Calculated properties

- α-cristobalite SiO2(101) with 4.9 × 10¹⁴ F atoms per cm², etch step (*O)2SiF2 + HF(g) + H2O(g) → (*O)SiF3 + *OH + H2O(g) (HF breaking the Si-O back bond, with H2O as the proton's relay; once the site has reacted with 1 HF), 1.63 nm² cell: RPBE//r2SCAN+rVV10 (remark: not checked against measurements) co-adsorption energy of both molecules before reaction (negative if bound) -0.31 eV, reaction energy (from the separated reactants to the separated products) 0.13 eV, reaction energy (from the separated reactants to the separated products, at the best site found) -0.29 eV, reaction energy (from the separated reactants to the adsorbed products, before desorption) -0.03 eV